Ge8SSe4Te3 in #6 by DFT-LDA (remark: doubtful) -> m_e* 0.24 m0
SnSiS2Se2, sheet, +3% biaxial strain in its plane by GGA-PBEsol (remark: doubtful: the gap is so narrow that the bands may be inverted) -> m_e* 0.22 m0